DFT-PBEsol run on GB diffusion of Cl in the Σ5 (210)[001] symmetric tilt GB of fcc Au (remark: the same calculation in r2SCAN missed its lab check) finished: Em of the Cl–vacancy complex on Au sites, ∥ [001] = 0.81 eV